## Sc4In3Al [P4/mmm]
r2SCAN results
formation energy: -0.53 eV/atom

## NiSiF6·6H2O [R-3, rhombohedral]
r²SCAN+U+rVV10 results
formation energy: -1.72 eV/atom

## Rh2Bi3 [P63/mmc, hexagonal]
r2SCAN results
formation energy: -0.11 eV/atom

## AgNi2VSe4 [P-42m, tetragonal]
r2SCAN results
formation energy: -0.49 eV/atom

## Ti3TeS8 [R-3m, rhombohedral]
r²SCAN+rVV10 results
formation energy: -1.09 eV/atom

## Na2NpPuCl8 [P2/m]
r²SCAN+rVV10 results
formation energy: -2.32 eV/atom

## Li2BaNpF8 [C2]
r2SCAN results
formation energy: -3.77 eV/atom

## Sr3Au2Sb2 [C2/m, monoclinic]
r²SCAN+rVV10 results
formation energy: -0.96 eV/atom

## Ca2Bi10O17 [P1]
r²SCAN+rVV10 results
formation energy: -1.59 eV/atom

## Ti2Pd2Ag2InAl [P-4m2]
r2SCAN results
formation energy: -0.39 eV/atom

## Cs2MgBe2Se4 [C2/m, monoclinic]
r²SCAN+rVV10 results
formation energy: -1.24 eV/atom

## Ca3ZnGe3 [C2/m, monoclinic]
r2SCAN results
formation energy: -0.67 eV/atom